Simulation summary

SCAN predicts that Cu3Au-type ZrIr₃ (at 2 GPa) has a calculated band gap Eg of 0.00 eV.
rev-vdW-DF2 predicts that monoclinic Ti₂VS₃Se₃ in Cm, no. 8 has a mean Ti-site bond distance (CN = 6) of 2.514 Å.
WC predicts that hexagonal CaZnGe in P6₃/mmc, no. 194 has a ΔEf of -0.56 eV atom⁻¹.
r2SCAN meta-GGA predicts that PbZn7O8 in P3m1 (+1.5% biaxial strain in the (0001) plane) has a hole effective mass (harmonic mean over directions) of 2.227 m0, an energy relative to the unstrained structure of 3.373 meV per atom and a mean in-plane stress (negative in compression) of 2.895 GPa.
DFT (PBEsol) gives CoRh3As4P4 in P1 (remark: doubtful) a conduction-band effective mass of 0.37 m0.
HSE06 hybrid DFT predicts that tetragonal Fe₂Co₅Ni in I4/mmm, no. 139 (-3% uniaxial strain along [001]) (remark: doubtful: the cells may be in different spin or electronic states, so their differences needn't come from the stated change) has a mean density of states in a window of roughly ±0.2 eV centred on EF of 0.436 states/eV per atom, a spin polarization near EF of -50.18 % and a maximum site-projected spin moment of 3.178 Bohr magnetons.
TASK gives orthorhombic hafnium disulfide in Pca2₁, no. 29 a calculated direct band gap of 2.269 eV.
LAK predicts that tetragonal K₂TeCl₄I₂ in I4/mmm, no. 139 has a cell volume per atom of 34.2 Å³/atom.
PET-OMat-S (machine-learned potential) gives triclinic Sn₄BiAs₂ in P1, no. 1 a ΔEf of 0.03 eV atom⁻¹.
N12-SX gives Cs3Ag2I in P4/mmm (-1.5% uniaxial strain along [100]) a calculated band gap Eg of 0.40 eV.
DFT (PBEsol) predicts that cubic AuCu in Pm3̄m, no. 221 (-1.2% biaxial strain in the (001) plane) (remark: doubtful: the k-mesh, or the interpolation on it, may be too coarse) has an energy relative to the unstrained structure of -1.311 meV per atom.
r2SCAN meta-GGA gives monoclinic Y₆CSb₂S₃ in C2/m, no. 12 a mean Sb-site bond distance (CN = 6) of 3.028 Å.